1. Cs4I5Tl (I4), neutral I-site vacancy, under iodine-rich conditions: r2SCAN+rVV10 E_f 3.3 eV
2. BiInTe (Pnma), neutral In-site vacancy, under indium-rich conditions: r2SCAN+rVV10 E_f 1.6 eV
3. ordered Hg0.5Cd0.25Zn0.25S (I-42m), neutral Cd-site vacancy, under cadmium-rich conditions: r2SCAN+rVV10 E_f 3.6 eV
4. NiGe(BO3)2 (R-3), neutral O vacancy, O-rich: r2SCAN+U E_f 6.8 eV
5. Hf5N6Sc (C2/m), neutral N-site vacancy, under nitrogen-rich conditions: r2SCAN meta-GGA E_f 3.7 eV
6. AgIn2AsSe2 (I-4m2), neutral Ag vacancy, Ag-rich: r2SCAN+rVV10 E_f 0.5 eV
7. GaPt2U (P63/mmc), neutral U-site vacancy, under uranium-rich conditions: r2SCAN meta-GGA E_f 3.8 eV
8. MgMnO6Ti2 (R3), neutral O-site vacancy, under oxygen-rich conditions: r2SCAN+U E_f 6.2 eV
9. X2-lutetium monosilicate, neutral O-site vacancy, under oxygen-rich conditions: r2SCAN meta-GGA E_f 6.2 eV
10. GaInO3 II, neutral O-site vacancy, under oxygen-rich conditions: r2SCAN+rVV10 E_f 4.8 eV
11. NaTaN2 (R-3m), neutral N vacancy, N-rich: r2SCAN meta-GGA E_f 3.2 eV
12. As3In5S3 (Cm), neutral S-site vacancy, under sulfur-rich conditions: r2SCAN meta-GGA E_f 2.4 eV